Calculated properties

| Formula | Space group | Method | Remark | Highest zone-center phonon frequency [cm-1] |
|---|---|---|---|---|
| tetragonal ZrAg5 | P4/mmm, #123 | EAM (force field) | without LO-TO splitting | 191 |
| monoclinic Bi3AsSe2 | C2/c, #15 | PET-OMat-S (machine-learned potential) | doubtful: it relaxed to a cell whose proportions differ from the given one's by over 8%; without LO-TO splitting | 147 |
| rhombohedral Co4Pd | R-3m, #166 | MEAM (force field) | without LO-TO splitting | 315 |
| tetragonal TiAg4 | I4/m, #87 | EAM (force field) | without LO-TO splitting | 212 |
| monoclinic Ti5CrN6 | C2/m, #12 | DFT (r2SCAN) | not the ground state; doubtful; without LO-TO splitting | 624 |
| orthorhombic ordered Hf0.5Ti0.5NbO4 | Cmm2, #35 | DFT-PBEsol | without LO-TO splitting | 679 |
| Ag3CuIn | Pnma | DFT-PBEsol | without LO-TO splitting | 199 |
| rhombohedral Mg3TiRh4 | R-3m, #166 | PET-OMAD-S (machine-learned potential) | without LO-TO splitting | 326 |
| orthorhombic Ba2AuSe | Cmcm, #63 | PET-OMAD-S (machine-learned potential) | without LO-TO splitting | 130 |
| tetragonal BeZnS2 | I-42d, #122 | DFT-PBEsol | without LO-TO splitting | 571 |
| orthorhombic YWO4 | Cmmm, #65 | DFT-PBEsol | without LO-TO splitting | 795 |
| monoclinic TiSnS3Se | Pm, #6 | rVV10 | without LO-TO splitting | 363 |
| tetragonal MgIn2Po4 | I-42m, #121 | DFT-PBEsol | without LO-TO splitting | 235 |
| tetragonal MgSc3Au2 | P4/mmm, #123 | DFT-PBEsol | without LO-TO splitting | 270 |
| cubic MgInBi | F-43m, #216 | SG4 | without LO-TO splitting | 202 |
| TiPdNiGa | F-43m | SevenNet-0 (machine-learned potential) | without LO-TO splitting | 171 |
| monoclinic KTcO3 | P21/m, #11 | DFT-PBEsol | without LO-TO splitting | 937 |
| tetragonal Mg2PtSn | P4/mmm, #123 | vdW-DF2 | without LO-TO splitting | 250 |
| monoclinic ordered ZnS0.4Se0.2Te0.4 | Cm, #8 | DFT-PBEsol | without LO-TO splitting | 308 |
| orthorhombic Y5SbBi4 | Immm, #71 | DFT-PBEsol | without LO-TO splitting | 164 |
| trigonal ordered Sn0.5Ge1.5C | P3m1, #156 | DFT-PBEsol | without LO-TO splitting | 644 |
| monoclinic PbSn4Se5 | C2/m, #12 | DFT-PBEsol | without LO-TO splitting | 140 |
| rhombohedral CrAlF6 | R-3, #148 | DFT-PBEsol | without LO-TO splitting | 663 |
| rhombohedral BaRhAg2In4 | R-3m, #166 | PET-OMat-S (machine-learned potential) | without LO-TO splitting | 139 |
| tetragonal Au4Ag5 | I4/mmm, #139 | EAM (force field) | without LO-TO splitting | 155 |
| hexagonal Sc3ZnAl3Si2 | P-62m, #189 | DFT-PBEsol | without LO-TO splitting | 348 |
| BaMg2S3 | Immm | MACE-MPA-0 (machine-learned potential) | without LO-TO splitting | 297 |
| rhombohedral CsHSe | R3m, #160 | DFT-PBEsol | without LO-TO splitting | 2286 |
| tetragonal NiNbO4 | I41md, #109 | DFT (r2SCAN) | without LO-TO splitting | 811 |
| trigonal ordered Cd0.25Zn0.75Se0.75Te0.25 | P3m1, #156 | DFT-PBEsol | without LO-TO splitting | 222 |
| trigonal InSnCrF6 | P3, #143 | r²SCAN+rVV10 | doubtful; without LO-TO splitting | 550 |
| CaCdI4 | C2/m | rVV10 | without LO-TO splitting | 197 |